Computed values

Compound & Space group & Case & Functional & Remark & Highest zone-center phonon frequency [cm-1] \\
\hline
NiAu₄Ag & #123 & +4.5% [100]/[001] shear strain & MACE-MPA-0 (machine-learned potential) & without LO-TO splitting & 182 \\
LuAuO & #129 & - & DFT-PBEsol & without LO-TO splitting & 568 \\
MgPtCuGa & F-43m & - & DFT-PBEsol & without LO-TO splitting & 298 \\
ZnN₆ & #5 & - & DFT-PBEsol & without LO-TO splitting & 2220 \\
BaCaCu₂Zn₂ & #164 & in the unit cell of BaCaAg₂Zn₂ & DFT-HSE06 & without LO-TO splitting & 179 \\
Cd₆ZnSe₇ & #160 & - & PET-OMat-S (machine-learned potential) & without LO-TO splitting & 208 \\
LuH₂I & #166 & - & optPBE-vdW & without LO-TO splitting & 1190 \\
TiNiP & #194 & - & PET-OMat-S (machine-learned potential) & without LO-TO splitting & 463 \\
Ca2AuP & R3m & - & DFT-PBEsol & without LO-TO splitting & 266 \\
ordered Mg₀.₅Zn₀.₅Hf & #99 & - & DFT-PBEsol & without LO-TO splitting & 235 \\
Li6PO5Br & F-43m & - & DFT-PBEsol & without LO-TO splitting & 1010 \\
BaBi₂O₄ & #12 & (100) plane strained biaxially by +2.4% & HSE06+D3(BJ) & without LO-TO splitting & 692 \\
KIF6 & R-3 & - & DFT-r2SCAN & without LO-TO splitting & 568 \\
In2AlBAs4 & Amm2 & at 4 GPa & DFT-PBEsol & without LO-TO splitting & 562 \\
CdZn₂In₂O₆ & #160 & (112̄0) plane strained biaxially by -3% & DFT-r2SCAN & without LO-TO splitting & 698 \\
SrY₂P & #166 & - & DFT-PBEsol & without LO-TO splitting & 316 \\